rhombohedral Rb2SrCr2O8 (#166) by r²SCAN -> ratio of bulk modulus to shear modulus 2.45, longitudinal elastic wave velocity (vl) 4.09 km/s, shear sound velocity 2.10 km/s, mean sound velocity vm 2.36 km/s, Debye characteristic temperature 279 K, minimum lattice thermal conductivity 0.73 W/m·K
Y3Cu (Pnma) by r²SCAN -> NN Y–Cu separation 2.83 Å
tetragonal Mg4Pt15Sn (#123) by r²SCAN -> average volume per atom 15 Å³ per atom
trigonal PbV2Cl6 (#162) by r²SCAN+U+rVV10 -> lead 6s occupation number per atom 2.0, occupied Pb 6s band centre relative to the VBM -7.52 eV, lead 6p occupation number per atom 1.2, vanadium 3d occupation number per atom 3.6, occupied V 3d band centre relative to the VBM -0.97 eV, chlorine 3p occupation number per atom 5.5
monoclinic YAuGeTe3 (#11) by r²SCAN+rVV10 (remark: elastically unstable) -> single-crystal elastic constant C46 -8.4 GPa
BaZn2In2 (I4/mmm) by r²SCAN -> imaginary part of the interband dielectric function at 0.5 eV 31, imaginary part of the interband dielectric function at 0.75 eV 22, imaginary part of the interband dielectric function at 1 eV 19, imaginary part of the interband dielectric function at 1.25 eV 19, imaginary part of the interband dielectric function at 1.5 eV 18, imaginary part of the interband dielectric function at 2 eV 21
MnCr2Se3S (Cm) by r²SCAN -> shear modulus 37.5 GPa, Young modulus 94.2 GPa, lateral contraction ratio ν 0.26, ρ_calc 5.12 g/cm³, bulk modulus (K) 63.0 GPa, universal anisotropic index 0.32
Li2TlGaO4 (I-42m) by r²SCAN -> CBM effective mass 0.31 m0
cubic MgRhCu4 (#216) by r²SCAN -> unscreened free-electron (Drude) plasma energy 4.55 eV, first (lowest) plasmon energy 7.19 eV, −ε1/ε2 at 633 nm 0.34, solar absorptance of an opaque sample 33 %, fraction of daylight transmitted by a 10-nm-thick film 17 %, average interband contribution to Im(ε) in the 800–2500 nm range 45
YZr4Ru5 (P4/mmm) by r²SCAN -> average Bader volume per Y atom 14.3 Å^3, average Bader volume per Zr atom 13.0 Å^3, average Bader volume per Ru atom 22.3 Å^3
BaHfBi2 (R-3m) by r²SCAN+rVV10 -> calculated electronic band gap 0.0 eV
cubic V6AlGe (#200) by r²SCAN -> imaginary part of the interband dielectric function at 0.5 eV 84, imaginary part of the interband dielectric function at 0.75 eV 43, imaginary part of the interband dielectric function at 1 eV 40, imaginary part of the interband dielectric function at 1.25 eV 38, imaginary part of the interband dielectric function at 1.5 eV 35, imaginary part of the interband dielectric function at 2 eV 31
monoclinic SrCdP2O7 (#14) by r²SCAN -> CBM effective mass 0.59 m0
orthorhombic TaFeIrPt (#47) by r²SCAN -> tantalum 5d occupation number per atom 3.9, normalized first moment of the occupied Ta 5d projected density of states about EF -3.87 eV, iron 3d occupation number per atom 6.7, normalized first moment of the occupied Fe 3d projected density of states about EF -2.91 eV, iridium 5d occupation number per atom 8.0, normalized first moment of the occupied Ir 5d projected density of states about EF -3.72 eV
monoclinic Na2S4O6·2H2O (#5) by r²SCAN -> c-axis electron effective mass 0.49 m0
Ba2InGa2As4 (C2/m) by r²SCAN+rVV10 -> CIE 1976 lightness 68, colour parameter a* -1, b* -6, C* value in CIELAB color space 6